Relaxed structures from a DFT study of W on Si's site at the 90° Shockley partial in Si (Fd-3m)

They can include metastable forms and reference structures, such as a clean host or a free molecule. Learned potentials proposed many of the starting structures, and made any amorphous part.

The defect in the dipole's cell (Si575W, charge -1, net moment 1 μB), relaxed in r2SCAN:
576
Lattice="18.8602 -18.9094 0.0129 21.0645 18.9094 -0.0214 0 0 15.3992" pbc="T T T"
Si 19.629 -16.154 0.02
Si 21.819 -15.351 0.021
Si 15.046 -13.027 0.016
Si 21.733 -12.993 0.015
Si 17.27 -12.221 0.018
Si 23.918 -12.162 0.012
Si 10.543 -9.884 0.022
Si 17.254 -9.853 0.014
Si 23.9 -9.82 0.007
Si 19.482 -9.061 0.011
Si 19.524 -6.699 0.011
Si 8.26 -5.887 0.014
Si 15.071 -5.905 0.007
Si 21.754 -5.905 0.006
Si 28.348 -5.928 0.005
Si 28.427 -3.591 0.004
Si 8.186 -3.514 0.001
Si 15.175 -3.537 0.006
Si 21.872 -3.547 0.008
Si 3.676 -2.759 0.021
Si 17.452 -2.762 0.007
Si 17.753 -0.413 0.016
Si 1.073 0.392 0.027
Si 19.996 0.391 0.001
Si 20.265 2.742 0.01
Si 26.999 2.714 0.01
Si 33.948 2.653 0.001
Si 7.336 2.789 0.003
Si 13.744 2.89 0.017
Si 29.305 3.409 0.034
Si 22.513 3.538 0.014
Si 36.168 3.512 0.003
Si 15.953 3.601 0.007
Si 29.348 5.808 0.033
Si 16.014 5.937 0.005
Si 22.618 5.897 0.009
Si 31.593 6.619 0.007
Si 18.226 6.704 0.003
Si 24.862 6.675 0.016
Si 18.247 9.05 0
Si 24.891 9.042 0.008
Si 13.844 9.835 0.014
Si 20.454 9.845 -0.002
Si 27.127 9.826 0.018
Si 13.814 12.171 0.031
Si 20.419 12.2 -0.008
Si 27.102 12.201 0.004
Si 22.628 12.992 -0.005
Si 22.532 15.351 -0.009
Si 3.341 -0.4 0.082
Si 7.628 0.426 0.074
Si 13.353 0.607 0.266
Si 31.457 -0.284 0.969
Si 11.138 0.613 1.258
Si 11.724 -3.43 1.809
Si 33.581 -0.595 1.826
Si 10.576 2.864 1.76
Si 16.299 -16.154 1.935
Si 18.505 -15.353 1.943
Si 18.412 -12.996 1.939
Si 25.024 -12.956 1.922
Si 13.887 -12.268 1.943
Si 20.621 -12.203 1.937
Si 13.889 -9.873 1.933
Si 20.596 -9.846 1.933
Si 27.193 -9.808 1.9
Si 16.13 -9.07 1.941
Si 29.412 -9.078 1.916
Si 9.429 -9.05 1.947
Si 22.805 -9.043 1.933
Si 29.411 -6.753 1.914
Si 16.171 -6.693 1.943
Si 22.842 -6.692 1.931
Si 9.435 -6.643 1.934
Si 18.419 -5.913 1.938
Si 25.058 -5.907 1.919
Si 31.56 -5.86 1.93
Si 11.689 -5.831 1.872
Si 25.161 -3.554 1.923
Si 4.832 -3.535 1.949
Si 18.531 -3.548 1.942
Si 31.5 -3.473 1.884
Si 33.754 -2.914 1.919
Si 20.785 -2.756 1.932
Si 27.384 -2.792 1.932
Si 14.063 -2.707 1.911
Si 21.052 -0.404 1.93
Si 27.633 -0.433 1.921
Si 23.319 0.391 1.897
Si 37.677 0.394 1.888
Si 16.97 2.748 1.935
Si 23.612 2.741 1.939
Si 4.07 2.761 1.935
Si 32.714 3.362 1.938
Si 19.196 3.538 1.937
Si 25.896 3.498 1.947
Si 6.222 3.609 1.906
Si 12.71 3.727 1.921
Si 32.712 5.782 1.931
Si 19.298 5.894 1.929
Si 25.981 5.872 1.94
Si 12.733 6.034 1.925
Si 14.947 6.737 1.929
Si 21.522 6.692 1.932
Si 8.342 6.776 1.859
Si 28.262 9.026 1.944
Si 14.949 9.067 1.928
Si 21.555 9.052 1.926
Si 17.151 9.842 1.921
Si 23.779 9.844 1.929
Si 17.115 12.185 1.913
Si 23.754 12.209 1.924
Si 19.305 12.987 1.916
Si 25.978 13.008 1.928
Si 19.207 15.339 1.904
Si 21.391 16.142 1.911
Si 21.058 18.5 1.913
Si 7.057 -2.708 1.958
Si 14.536 -0.378 2.012
Si 4.473 0.414 2.002
Si 16.757 0.393 1.964
Si 30.352 2.671 2.042
Si 28.244 6.627 1.967
Si 6.787 -0.341 2.109
Si 29.797 0.379 2.437
Si 11.237 -0.345 3.467
Si 9.464 3.684 3.694
Si 26.091 -9.066 3.834
Si 26.1 -6.737 3.844
Si 12.796 -6.637 3.828
Si 28.314 -6.028 3.839
Si 24.092 -2.76 3.847
Si 10.662 -2.653 3.757
Si 24.315 -0.405 3.847
Si 36.65 -0.41 3.827
Si 1.085 0.401 3.842
Si 26.539 0.362 3.82
Si 34.395 0.381 3.789
Si 33.992 2.725 3.845
Si 13.685 2.778 3.827
Si 36.214 3.539 3.842
Si 15.994 5.895 3.847
Si 9.448 6.01 3.76
Si 11.642 6.776 3.845
Si 18.239 9.03 3.841
Si 11.638 9.097 3.844
Si 20.445 9.833 3.849
Si 13.841 9.864 3.832
Si 13.811 12.207 3.821
Si 20.413 12.19 3.84
Si 27.144 12.254 3.85
Si 16.02 12.945 3.849
Si 22.619 12.985 3.844
Si 22.518 15.342 3.837
Si 18.11 16.14 3.833
Si 19.634 -16.149 3.869
Si 21.822 -15.346 3.871
Si 15.066 -13.008 3.864
Si 21.728 -12.994 3.863
Si 17.288 -12.213 3.865
Si 23.922 -12.195 3.856
Si 10.547 -9.876 3.869
Si 23.891 -9.851 3.854
Si 17.264 -9.849 3.862
Si 19.489 -9.062 3.86
Si 12.776 -9.037 3.851
Si 19.528 -6.702 3.858
Si 15.059 -5.875 3.867
Si 21.753 -5.906 3.856
Si 8.323 -5.806 3.867
Si 28.343 -3.718 3.851
Si 21.864 -3.551 3.854
Si 34.821 -3.629 3.866
Si 15.136 -3.498 3.872
Si 8.31 -3.39 3.857
Si 3.653 -2.765 3.863
Si 30.473 -2.83 3.945
Si 17.433 -2.748 3.87
Si 3.322 -0.405 3.868
Si 17.731 -0.399 3.929
Si 13.437 0.42 3.905
Si 20.001 0.391 3.888
Si 20.27 2.743 3.864
Si 26.986 2.7 3.897
Si 7.29 2.892 3.858
Si 15.904 3.544 3.855
Si 22.517 3.538 3.861
Si 29.347 5.836 3.93
Si 22.625 5.902 3.856
Si 31.605 6.63 3.863
Si 18.209 6.68 3.85
Si 24.87 6.688 3.858
Si 24.907 9.062 3.853
Si 27.147 9.863 3.859
Si 29.317 3.443 3.994
Si 7.696 0.601 4.127
Si 29.881 -0.621 4.596
Si 9.903 0.605 5.124
Si 27.688 -0.613 5.594
Si 10.441 2.85 5.627
Si 11.715 -3.438 5.743
Si 33.449 -0.436 5.735
Si 37.742 0.403 5.745
Si 8.352 6.747 5.711
Si 14.931 9.041 5.748
Si 16.298 -16.153 5.798
Si 18.504 -15.357 5.799
Si 18.41 -12.999 5.795
Si 25.017 -12.946 5.796
Si 13.94 -12.209 5.791
Si 20.619 -12.21 5.792
Si 20.588 -9.854 5.788
Si 13.916 -9.834 5.777
Si 27.194 -9.829 5.754
Si 16.152 -9.051 5.786
Si 22.796 -9.061 5.78
Si 29.4 -9.064 5.782
Si 9.429 -9.05 5.795
Si 16.187 -6.684 5.782
Si 22.822 -6.715 5.782
Si 29.401 -6.741 5.783
Si 9.435 -6.648 5.79
Si 31.606 -5.999 5.793
Si 18.432 -5.908 5.784
Si 25.032 -5.945 5.773
Si 11.684 -5.836 5.768
Si 31.583 -3.677 5.81
Si 25.097 -3.61 5.78
Si 4.814 -3.549 5.782
Si 18.545 -3.549 5.784
Si 27.306 -2.902 5.767
Si 20.798 -2.754 5.785
Si 33.715 -2.803 5.766
Si 7.025 -2.709 5.774
Si 14.026 -2.7 5.822
Si 21.082 -0.404 5.804
Si 4.3 0.404 5.829
Si 23.321 0.4 5.796
Si 16.955 2.743 5.786
Si 4.067 2.77 5.787
Si 23.602 2.751 5.793
Si 19.189 3.532 5.785
Si 25.874 3.525 5.799
Si 32.86 3.512 5.804
Si 6.226 3.627 5.802
Si 12.656 3.582 5.752
Si 12.7 5.928 5.755
Si 19.295 5.891 5.778
Si 25.97 5.894 5.791
Si 32.782 5.884 5.786
Si 14.912 6.698 5.759
Si 21.521 6.684 5.781
Si 28.221 6.678 5.818
Si 21.553 9.046 5.774
Si 28.253 9.059 5.794
Si 17.145 9.805 5.765
Si 23.777 9.835 5.778
Si 17.125 12.143 5.756
Si 23.747 12.2 5.77
Si 19.308 12.98 5.762
Si 25.968 12.997 5.772
Si 19.223 15.337 5.755
Si 21.408 16.143 5.766
Si 21.127 18.509 5.765
Si 6.515 -0.375 5.887
Si 16.604 0.4 5.857
Si 30.636 2.691 5.893
Si 14.277 -0.339 5.952
Si 31.271 0.385 6.143
Si 9.811 -0.376 7.311
Si 10.41 -2.684 7.599
Si 26.783 0.337 7.607
Si 34.515 0.36 7.644
Si 9.46 3.672 7.587
Si 9.438 5.995 7.638
Si 19.628 -16.154 7.731
Si 21.818 -15.352 7.726
Si 15.066 -13.003 7.724
Si 21.731 -12.994 7.718
Si 17.287 -12.208 7.723
Si 23.917 -12.164 7.714
Si 10.548 -9.867 7.724
Si 17.262 -9.842 7.718
Si 23.898 -9.822 7.708
Si 12.785 -9.056 7.704
Si 19.488 -9.055 7.715
Si 26.106 -9.04 7.682
Si 12.818 -6.67 7.68
Si 19.527 -6.694 7.715
Si 26.133 -6.701 7.696
Si 8.259 -5.885 7.714
Si 15.076 -5.9 7.71
Si 21.756 -5.902 7.711
Si 28.346 -5.939 7.71
Si 28.396 -3.595 7.719
Si 34.83 -3.648 7.657
Si 8.185 -3.512 7.701
Si 15.179 -3.533 7.709
Si 21.869 -3.542 7.716
Si 3.675 -2.759 7.725
Si 17.456 -2.759 7.712
Si 24.106 -2.752 7.708
Si 17.764 -0.41 7.727
Si 24.468 -0.408 7.673
Si 36.724 -0.417 7.676
Si 20.013 0.39 7.721
Si 20.264 2.742 7.714
Si 27.025 2.7 7.688
Si 34.008 2.699 7.734
Si 7.333 2.789 7.702
Si 13.742 2.89 7.715
Si 29.334 3.444 7.749
Si 22.512 3.537 7.719
Si 36.217 3.539 7.718
Si 15.95 3.604 7.702
Si 29.356 5.839 7.723
Si 16.01 5.942 7.692
Si 22.617 5.897 7.711
Si 31.607 6.641 7.711
Si 11.642 6.739 7.676
Si 18.224 6.702 7.701
Si 24.86 6.676 7.718
Si 18.246 9.047 7.697
Si 24.89 9.044 7.708
Si 11.641 9.062 7.679
Si 13.858 9.794 7.685
Si 20.453 9.845 7.697
Si 27.122 9.837 7.718
Si 13.847 12.115 7.686
Si 20.419 12.2 7.693
Si 27.099 12.21 7.703
Si 16.03 12.925 7.669
Si 22.627 12.993 7.697
Si 22.532 15.352 7.697
Si 18.117 16.127 7.676
Si 30.613 -2.876 7.777
Si 3.34 -0.4 7.799
Si 1.072 0.393 7.762
Si 7.625 0.425 7.773
Si 13.352 0.607 7.965
Si 31.18 -0.638 8.274
Si 11.136 0.611 8.956
Si 33.328 -0.636 9.389
Si 11.723 -3.428 9.509
Si 10.575 2.862 9.459
Si 18.409 -13 9.648
Si 25.02 -12.962 9.624
Si 13.888 -12.265 9.648
Si 20.619 -12.205 9.642
Si 13.891 -9.871 9.637
Si 20.596 -9.847 9.637
Si 27.185 -9.824 9.603
Si 16.131 -9.069 9.645
Si 29.4 -9.098 9.619
Si 22.806 -9.043 9.636
Si 29.401 -6.778 9.623
Si 16.173 -6.691 9.646
Si 22.845 -6.691 9.634
Si 9.436 -6.641 9.635
Si 31.62 -6.098 9.644
Si 18.422 -5.91 9.642
Si 25.062 -5.905 9.624
Si 11.689 -5.829 9.574
Si 31.634 -3.801 9.638
Si 25.166 -3.552 9.633
Si 18.535 -3.545 9.647
Si 33.773 -2.927 9.597
Si 20.791 -2.752 9.641
Si 14.063 -2.705 9.612
Si 21.097 -0.403 9.647
Si 27.66 -0.429 9.644
Si 23.389 0.383 9.628
Si 23.628 2.738 9.633
Si 4.069 2.758 9.639
Si 16.966 2.756 9.635
Si 19.195 3.54 9.638
Si 25.913 3.488 9.638
Si 6.221 3.605 9.608
Si 12.709 3.725 9.619
Si 32.714 5.791 9.634
Si 19.296 5.895 9.629
Si 25.987 5.866 9.632
Si 12.732 6.032 9.623
Si 14.949 6.728 9.623
Si 21.52 6.692 9.633
Si 8.338 6.763 9.56
Si 28.261 9.034 9.637
Si 14.955 9.052 9.622
Si 21.553 9.052 9.626
Si 17.153 9.837 9.62
Si 23.778 9.843 9.63
Si 17.116 12.178 9.616
Si 23.753 12.208 9.625
Si 19.305 12.984 9.618
Si 25.976 13.008 9.631
Si 19.203 15.335 9.615
Si 21.388 16.14 9.621
Si 16.295 -16.164 9.665
Si 18.501 -15.358 9.656
Si 9.429 -9.046 9.65
Si 4.832 -3.536 9.652
Si 27.389 -2.782 9.653
Si 7.057 -2.709 9.66
Si 14.536 -0.376 9.712
Si 4.479 0.412 9.71
Si 16.755 0.4 9.666
Si 37.644 0.379 9.663
Si 30.371 2.672 9.737
Si 32.721 3.373 9.651
Si 28.244 6.639 9.662
Si 21.04 18.495 9.652
Si 6.792 -0.342 9.811
Si 29.88 0.346 9.892
Si 11.236 -0.345 11.166
Si 9.465 3.678 11.395
Si 26.1 -9.054 11.535
Si 26.121 -6.719 11.546
Si 12.794 -6.64 11.53
Si 28.335 -5.988 11.548
Si 10.662 -2.652 11.457
Si 36.46 -0.443 11.537
Si 34.073 0.252 11.516
Si 13.684 2.78 11.527
Si 9.447 6.002 11.461
Si 11.64 6.766 11.545
Si 18.235 9.032 11.545
Si 11.636 9.084 11.547
Si 24.908 9.057 11.55
Si 20.41 12.188 11.544
Si 16.016 12.939 11.548
Si 22.617 12.981 11.547
Si 22.515 15.337 11.542
Si 18.091 16.134 11.539
Si 19.636 -16.151 11.577
Si 21.823 -15.344 11.574
Si 15.035 -13.046 11.571
Si 21.731 -12.992 11.566
Si 17.264 -12.235 11.569
Si 23.925 -12.19 11.558
Si 10.545 -9.883 11.571
Si 17.254 -9.865 11.564
Si 23.899 -9.842 11.555
Si 19.483 -9.069 11.562
Si 12.771 -9.042 11.554
Si 19.529 -6.706 11.56
Si 15.056 -5.877 11.568
Si 21.757 -5.903 11.559
Si 8.322 -5.808 11.569
Si 28.392 -3.662 11.567
Si 34.805 -3.632 11.573
Si 15.135 -3.499 11.573
Si 21.878 -3.546 11.559
Si 8.311 -3.392 11.558
Si 30.616 -2.968 11.551
Si 3.651 -2.769 11.567
Si 17.43 -2.746 11.57
Si 24.111 -2.75 11.559
Si 3.326 -0.41 11.574
Si 17.735 -0.396 11.626
Si 24.433 -0.405 11.584
Si 1.092 0.399 11.553
Si 13.435 0.422 11.603
Si 20.01 0.391 11.585
Si 26.706 0.354 11.627
Si 33.915 2.643 11.573
Si 20.276 2.744 11.561
Si 27.007 2.709 11.59
Si 7.291 2.888 11.558
Si 22.527 3.536 11.556
Si 36.153 3.49 11.554
Si 15.901 3.551 11.558
Si 29.345 5.823 11.606
Si 15.99 5.903 11.554
Si 22.628 5.901 11.553
Si 31.595 6.621 11.566
Si 18.207 6.682 11.552
Si 24.875 6.682 11.554
Si 13.858 9.796 11.555
Si 20.443 9.833 11.55
Si 27.149 9.857 11.56
Si 13.843 12.112 11.571
Si 27.145 12.249 11.55
Si 29.313 3.437 11.707
Si 7.704 0.599 11.827
Si 30.436 -0.676 11.941
Si 9.908 0.604 12.827
Si 10.443 2.849 13.329
Si 11.713 -3.44 13.442
Si 27.999 -0.51 13.441
Si 37.674 0.379 13.403
Si 8.351 6.742 13.411
Si 21.086 18.502 13.444
Si 16.275 -16.172 13.493
Si 18.486 -15.367 13.496
Si 18.403 -13.007 13.494
Si 25.018 -12.949 13.496
Si 13.888 -12.262 13.491
Si 20.614 -12.21 13.491
Si 13.893 -9.871 13.476
Si 20.592 -9.852 13.487
Si 27.19 -9.835 13.454
Si 9.427 -9.056 13.496
Si 16.132 -9.073 13.485
Si 29.393 -9.075 13.48
Si 22.802 -9.05 13.479
Si 29.392 -6.758 13.486
Si 9.434 -6.654 13.49
Si 16.177 -6.699 13.481
Si 22.842 -6.699 13.481
Si 31.596 -6.038 13.501
Si 18.425 -5.916 13.482
Si 25.057 -5.911 13.471
Si 11.682 -5.838 13.467
Si 31.569 -3.733 13.528
Si 4.816 -3.554 13.482
Si 18.542 -3.555 13.481
Si 25.165 -3.566 13.473
Si 20.796 -2.756 13.482
Si 27.375 -2.795 13.484
Si 33.679 -2.82 13.468
Si 7.026 -2.712 13.473
Si 14.023 -2.7 13.521
Si 32.978 -0.534 13.519
Si 21.091 -0.407 13.496
Si 4.313 0.404 13.524
Si 16.598 0.402 13.55
Si 23.338 0.396 13.485
Si 16.956 2.745 13.485
Si 23.608 2.749 13.49
Si 4.072 2.768 13.485
Si 32.7 3.384 13.505
Si 19.191 3.533 13.481
Si 25.879 3.524 13.494
Si 6.229 3.626 13.501
Si 12.657 3.581 13.454
Si 32.724 5.789 13.484
Si 12.701 5.926 13.459
Si 19.295 5.892 13.477
Si 25.972 5.89 13.489
Si 14.913 6.694 13.48
Si 21.523 6.684 13.478
Si 28.229 6.657 13.514
Si 14.932 9.035 13.489
Si 21.554 9.045 13.474
Si 28.255 9.042 13.492
Si 17.142 9.809 13.47
Si 23.779 9.831 13.476
Si 17.116 12.15 13.463
Si 23.748 12.196 13.469
Si 19.301 12.979 13.466
Si 25.97 12.991 13.473
Si 19.208 15.335 13.459
Si 21.396 16.141 13.464
Si 6.524 -0.377 13.585
Si 14.272 -0.339 13.649
Si 30.457 2.41 13.575
W 30.468 -0.043 14.22
Si 9.814 -0.377 15.013
Si 34.408 0.315 15.244
Si 10.41 -2.685 15.299
Si 30.524 -2.547 15.267
Si 36.658 -0.423 15.33
Si 26.752 0.358 15.316
Si 9.462 3.675 15.288
Si 9.439 5.998 15.339
Si 12.778 -9.067 15.401
Si 26.106 -9.034 15.378
Si 12.815 -6.679 15.377
Si 26.137 -6.694 15.391
Si 34.802 -3.639 15.364
Si 24.11 -2.754 15.394
Si 24.448 -0.41 15.378
Si 11.643 6.741 15.378
Si 11.641 9.065 15.38
Si 16.014 12.938 15.376
Si 18.096 16.13 15.377
